Computed values

Ba5SnS6 in C2/m, neutral Ar interstitial defect, 36-atom cell, from the pure elements by r²SCAN → formation energy E_f 2.35 eV
Pd2InPb3 in Fmm2 by MACE-MPA-0 (machine-learned potential) → bulk modulus B0 60 GPa
CuSn2 (111) surface in Fm-3m, 18.5 Å film by r²SCAN+SOC → vacuum work function 4.32 eV
Ga2Al3O8 (100) surface in C2/m, 9.0 Å film by r²SCAN → vacuum work function 7.10 eV
KBiSTe in R3m by DSH → theoretical widest band gap in the vicinity of the Fermi level 2.144 eV, theoretical electronic gap between occupied and empty levels 2.144 eV
Pt4PdZn5 (110) surface in P4/mmm, 4.0 Å film by r²SCAN+SOC (remark: doubtful: it includes the strain energy of another functional's geometry) → γ_surf 1.73 J/m^2
hexagonal YH3O3 in P63/m, Ba substituting for Y, 1 in 4 by LDA (remark: doubtful: the moment doesn't fit the electron count, so bands are partly filled on this k-mesh) → total spin magnetic moment of the cell 0.680 Bohr magnetons, maximum local spin moment 0.044 Bohr magnetons
Ni2AuSn2Sb2 (0001) surface in R-3m, 8.8 Å film by MACE-MPA-0 (machine-learned potential) → γ_surf 0.42 J/m^2
CdSnAt4 in P21/m by optB86b-vdW (remark: doubtful: it includes the strain energy of another functional's geometry) → ΔEf -0.59 eV atom⁻¹
Sr4HgSn2 in R-3m, Sb substituting for Sn, 1 in 8 by r²SCAN (remark: doubtful) → total spin magnetic moment of the cell 1 Bohr magnetons
Pt2PdIn4, thin film exposing the (10-11) face, about 7 Å thick (on the ordered crystal's own axes), with Mg for the outermost In by WC → vacuum work function 3.73 eV
FePd4Ni3 in C2/m, neutral Fe on the Ni site (next to 4 Ni and 8 Pd), 32-atom cell by r²SCAN → near-Fermi-level density of states (DOS, window half-width ≈ 0.4 eV) 0.891 states/eV per atom, spin polarization near EF -65.97 %, total spin magnetic moment of the cell 30.06 Bohr magnetons, maximum local spin moment 3.345 Bohr magnetons